1. Hf1 Te5 (Cmcm), scheme: MBD-FI, parts: layers: HSE06+TS (on r2SCAN+D4's structures) exfoliation energy in HSE06+TS 18.22 meV/Å²
2. Cr1 Mn1 O6 Te1 (P2_12_12), scheme: MBD-FI, parts: layers: HSE06+TS (on r2SCAN+U+rVV10's structures) exfoliation energy in HSE06+TS 26.4 meV/Å²
3. leiteite ZnAs2O4, scheme: MBD-FI, parts: layers: HSE06+TS (on r2SCAN+rVV10's structures) exfoliation energy in HSE06+TS 18.7 meV/Å²
4. Mn3 O8 Pb2 (C2/m), scheme: MBD-FI, parts: layers: HSE06+TS (on r2SCAN+rVV10's structures) exfoliation energy in HSE06+TS 39.07 meV/Å²
5. 1T-CrTe2, scheme: MBD-FI, parts: layers: HSE06+TS (on r2SCAN+rVV10's structures) exfoliation energy in HSE06+TS 29.3 meV/Å²
6. Ge1 S1 Se1 (P2_1/c), scheme: MBD-FI, parts: layers: HSE06+TS (on r2SCAN+rVV10's structures) exfoliation energy in HSE06+TS 13.6 meV/Å²
7. BiSnO2Cl (I4mm), scheme: MBD-FI, parts: layers: HSE06+TS (on r2SCAN+rVV10's structures) exfoliation energy in HSE06+TS 24.2 meV/Å²
8. 3R-MoSe2 (R3m), scheme: MBD-FI, parts: layers: HSE06+TS (on r2SCAN+rVV10's structures) exfoliation energy in HSE06+TS 33.2 meV/Å²